With SCAN, we obtain for TaTiSi₄ (F222) (remark: doubtful: it includes the strain energy of another functional's geometry) an energy relative to the composition-weighted average of TiSi₂ and TaSi₂ in their Fddd forms of -20.80 meV per atom.